DFT (r2SCAN) gives beta-Ga2O3 (C2/m) containing 1.6×10²¹ sulfur atoms per cubic centimeter in place of 2.78% of its oxygen atoms (periodic array of neutral dopants, site beside 3 Ga (1 of them tetrahedral), at the undoped r2SCAN lattice, site symmetry m) (remark: not checked against measurements) a mean nearest-neighbor distance of S of 2.234 Å, a shortest nearest-neighbor distance of S of 2.168 Å, a longest nearest-neighbor distance of S of 2.267 Å, a displacement of S from the lattice site of 0.45 Å and a mean nearest-neighbor distance of the replaced atom in the undoped host of 1.909 Å.